Simulation summary

formula	case	functional	theoretical band gap [eV]
ScAuAg	(100) film, ~9 Å thick, outermost Ag replaced by Zn	HISS+SOC	0.00